Simulation summary

Calculations on a Cl atom (bonded to W, and to Rh of the surface) of intact adsorbed WOCl4 on bare Rh(111) (coverage 1.01 per nm²) with r²SCAN+rVV10 (remark: partly dissociated, with a bond stretched by over 18%; at best metastable, as a reacted form is lower) yield a length of the Cl–W bond of 2.35 Å, a length of the Cl-Rh bond to the substrate of 2.39 Å and a vertical position with respect to the top non-H surface atom prior to adsorption of 2.5 Å.